Task: estimate the PBEsol+DMFT result for Li3PtPd8 in R-3m.
Answer: largest long-lived d-shell local moment in the paramagnetic state 0.040 μB, max. d-shell μ_inst 0.704 μB and quasiparticle mass renormalization 1.080

Q: What does LDA give for Lu3GaO in Pm-3m?
A: The density of states within about 0.2 eV of the Fermi energy is 0.566 states/eV per atom.

Task: estimate the SG4 result for Hg2PbSiP4 in I-4.
Answer: polycrystalline shear modulus in the Voigt-Reuss-Hill approximation 30.10 GPa, polycrystalline Young's modulus (Hill) 78.92 GPa, C11 96.79 GPa, C12 55.84 GPa, C13 57.19 GPa and C33 92.02 GPa

Q: What does PBEsol give for ReFe in Pmma?
A: The bulk modulus B is 359 GPa.

Task: estimate the PBEsol result for Ga5P2AsSb2 in I-4m2 (remark: doubtful: the gap is so narrow that the bands may be inverted).
Answer: harmonic mean of the directional hole effective masses 0.071 m0

Task: estimate the OFR2 result for Ca3MgO in Pm-3m.
Answer: theoretical VBM–CBM gap 0.00 eV

Q: What does PET-OMat-S (machine-learned potential) give for MnIrNiAl in Pmmm (remark: doubtful: it relaxed to a cell whose proportions differ from the given one's by over 8%)?
A: The polycrystalline shear modulus in the Voigt-Reuss-Hill approximation is 60.71 GPa, the polycrystalline Young's modulus (Hill) is 164.5 GPa, the ν (Hill average) is 0.355, the longitudinal wave velocity of the polycrystalline aggregate is 5.074 km s⁻¹, the speed of sound (shear waves, polycrystal) is 2.407 km s⁻¹ and the θD^el is 341.2 K.

Q: What does PBEsol give for hcp lutetium (+0.75% uniaxial strain along [11-20])?
A: The lowest zone-centre optic mode frequency (negative when imaginary) is 72.90 1/cm.